Computed values

Formula; Space group; Theory; Theoretical density [g/cm³]; E_hull (compound itself excluded from the hull) [meV atom⁻¹]; Crystal binding energy relative to isolated atoms [eV atom⁻¹]; Electronic DOS g(EF) [per eV per atom]
Hf3Al2N5; No. 156; r²SCAN; 9.79; 21; 6.80; 0.07